Simulation summary

[PBEsol on HSE06 geometries] monoclinic HfO2, oxygen–niobium defect pair (O_i–Nb_Hf), charge 0, spin 1/2, about C1 symmetry, nucleus: O with 3 Hf at 2.04 to 2.16 Å, 2.55 Å from the atom with the most spin (remark: this charge is never the stable one): isotropic ¹⁷O hyperfine coupling a = -5.95 MHz, axial ¹⁷O hyperfine coupling b (A∥ = a + 2b) = -6.69 MHz, quadrupole coupling eQVzz/h of ¹⁷O = 0.59 MHz, net spin on the atom (in its Voronoi cell) = 0.041 electrons